First-principles data

PBE0-D3(BJ) run on the gas-phase reaction Zn(NH2)(NMe2) → Zn(NH2) + NMe2 finished: reactant Zn-N distance to the leaving group = 1.791 Å, total Wiberg-Mayer bond order to the leaving ligand = 0.52, relaxed force constant of the dissociating bond = 366 N/m, net Bader charge on the leaving group in the reactant = -0.54 e, non-ZPE-corrected dissociation energy to fragments in their unrelaxed geometries = 291 kJ mol⁻¹
PBE0-D3(BJ) run on gas-phase reaction ZnMe(NHMe) → ZnMe + NHMe finished: reactant Zn-N distance to the leaving group = 1.801 Å, total Wiberg-Mayer bond order to the leaving ligand = 0.50, relaxed force constant of the dissociating bond = 352 N/m, net Bader charge on the leaving group in the reactant = -0.56 e, non-ZPE-corrected dissociation energy to fragments in their unrelaxed geometries = 321 kJ mol⁻¹
PBE0-D3(BJ) run on gas-phase reaction Zn(acac)2(NMe3) → Zn(acac)2 + NMe3, acac: acetylacetonato finished: reactant Zn-N distance to the leaving group = 2.146 Å, total Wiberg-Mayer bond order to the leaving ligand = 0.15, relaxed force constant of the dissociating bond = 75 N/m, net Bader charge on the leaving group in the reactant = 0.11 e, non-ZPE-corrected dissociation energy to fragments in their unrelaxed geometries = 123 kJ mol⁻¹
PBE0-D3(BJ) run on gas-phase reaction ZnCl(NC4H8) → ZnCl + NC4H8, NC4H8: pyrrolidino finished: reactant Zn-N distance to the leaving group = 1.791 Å, total Wiberg-Mayer bond order to the leaving ligand = 0.55, relaxed force constant of the dissociating bond = 329 N/m, net Bader charge on the leaving group in the reactant = -0.49 e, non-ZPE-corrected dissociation energy to fragments in their unrelaxed geometries = 284 kJ mol⁻¹